ScAlN2 (space group Cmmm) | optPBE-vdW (remark: doubtful: the cell and its end members may not have kept one structure) | mixing energy relative to AlN and ScN in the P42/mnm structure: 86.24 meV/atom
ordered Sc0.25Al0.75N (space group Amm2) | optPBE-vdW (remark: doubtful: the cell and its end members may not have kept one structure) | mixing energy relative to AlN and ScN in the P42/mnm structure: 70.63 meV/atom
ordered Sc0.75Al0.25N (space group Amm2) | PBEsol (remark: doubtful: the cell and its end members may not have kept one structure) | mixing energy relative to AlN and ScN in the P42/mnm structure: 63.26 meV/atom